According to r2SCAN, fcc-Al(111) with post-deposition-annealed O, 3.6 atoms/nm² placed at random (averaged over 2 configurations, surface cell area 111 Å²) (remark: the samples are probably one ordered structure) has a mean Al-O nearest-neighbour distance for bonds between added atoms and the substrate of 1.83 angstrom.